Calculated properties

Formula	Symmetry	System	experimental value	Method	Remark	Result
Y2PtSi	-	(001) film, about 7 Å thick (on the ordered crystal's own axes), with Sc for the outermost Y	-	HSEsol+SOC	-	density of states within about 0.2 eV of the Fermi energy 0.258 states/eV per atom
InPd4Bi3	Imm2	-	-	hybrid DFT (HSE06)	-	formation energy per atom -0.49 eV per atom
orthorhombic BaPbHf2O6	Amm2, no. 38	gallium incorporated on the lead sublattice (GaPb), site fraction 1/4	-	DFT (r2SCAN)	-	net magnetic moment of the simulation cell (spin only) 1 Bohr magnetons; maximum local spin moment 0.221 Bohr magnetons
tetragonal Au4In2SnSb	I4/mmm, no. 139	gallium incorporated on the tin sublattice (GaSn), site fraction 1/4	-	hybrid DFT (HSE06)	doubtful	density of states within about 0.4 eV of the Fermi energy 0.326 states/eV per atom
tetragonal La2Ir3PtSn4	P-4m2, no. 115	neutral tin-site vacancy (VSn) (site 3 of 3), 30-atom supercell	-	DFT (r2SCAN)	-	average outward relaxation of the first-neighbor shell around the defect -0.353 Å; maximum host-atom displacement 0.953 Å
tetragonal BaLa5S8	I-4, no. 82	neutral barium-on-lanthanum antisite defect (BaLa) (site 1 of 2), 28-atom supercell	-	r2SCAN+D4	-	density of states within about 0.4 eV of the Fermi energy 0.542 states/eV per atom
monoclinic Co5Ni3Si4	Pm, no. 6	-	-	r2SCAN+rVV10	-	density of states within about 0.4 eV of the Fermi energy 0.765 states/eV per atom
BaCa2Mg	P4/mmm	(110) surface, 5.5 Å film	-	WC	-	density of states within about 0.2 eV of the Fermi energy 1.416 states/eV per atom
ThCr2Si2-type BaRu2As2	I4/mmm	(101) surface, 11.8 Å film	-	rev-vdW-DF2	-	work function Φ 4.33 eV
2H-YCuO2	P63/mmc, no. 194	-	YCuO2 (phase not stated): optical gap = 3.5 eV	sX-LDA	-	calculated max. energy gap near EF 4.067 eV; calculated gap between the highest occupied and lowest unoccupied levels 4.067 eV
Rh2CuAl8	C2/m	(010) surface, 20.4 Å film	-	DFT-PBEsol	-	E_surf 1.27 J m⁻²
trigonal Zr2TiSe6	P-3m1, no. 164	indium incorporated on the zirconium sublattice (InZr), site fraction 1/8	-	r2SCAN+D3(BJ)	-	cell parameter a 3.715 Å; unit-cell parameter c 18.24 Å; average distance from the dopant site to its 6 nearest neighbors 2.730 Å; change in cell volume per atom -0.350 %
Ca2MgPt4Al3	P-4m2	Pb substituting for Mg, 1 in 4	-	HISS	-	density of states within about 0.4 eV of the Fermi energy 0.336 states/eV per atom
tetragonal EuHBr	P4/nmm, no. 129	sodium incorporated on the europium sublattice (NaEu), with 25% sodium	-	LDA (VWN)	-	net magnetic moment of the simulation cell (spin only) 20 Bohr magnetons; maximum local spin moment 6.616 Bohr magnetons
tetragonal CoSn2	I4/mcm, no. 140	tantalum incorporated on the cobalt sublattice (TaCo), site fraction 1/8	-	AM05	-	density of states within about 0.4 eV of the Fermi energy 0.585 states/eV per atom
VNi2Al3	P4/mmm	-	-	vdW-DF2	-	density of states within about 0.4 eV of the Fermi energy 0.558 states/eV per atom
rhombohedral KBiSTe	R3m, no. 160	-	-	SG4	doubtful: it includes the strain energy of another functional's geometry	formation energy per atom -0.65 eV per atom
rhombohedral AuCoO2	R-3m, no. 166	(11-20) surface, 10.0 Å thin film	-	DFT (r2SCAN)	-	E_surf 1.36 J m⁻²
HfZr2S3Se3	Cm	sheet, 1 layer	-	TASK	-	calculated E_gap 1.55 eV
triclinic Ni2B2ClF9	P1, no. 1	close dopant pair	-	DFT (r2SCAN)	not the ground state	net magnetic moment of the simulation cell (spin only) 8 Bohr magnetons; maximum local spin moment 1.777 Bohr magnetons; defect–defect interaction energy (negative if attractive) 0.813 eV
monoclinic La2AgP2O	C2/m, no. 12	(110) surface, 4.0 Å thin film	-	DFT (r2SCAN)	-	CBM depth below vacuum 2.04 eV
tetragonal LiCa2NTe	P4/mmm, no. 123	neutral lithium-site vacancy (VLi), 30-atom cell, chemical potentials of the pure elements	-	DFT-PBEsol	-	ΔEf 2.17 eV
FeCuAl	P4/nmm	-	-	DFT-PBEsol	-	volume 11.9 Å^3/atom
triclinic Ba3SrLa4N4Se4	P1, no. 1	-	-	DFT (r2SCAN)	-	electron effective mass m* 0.50 m0